DFT results

| compound | space group | theory | remark | density of states within about 0.4 eV of the Fermi level [states/eV per atom] |
|---|---|---|---|---|
| Ni$_4$AgIn | F$\bar{4}$3m | HSE06 | not the ground state; doubtful | 0.627 |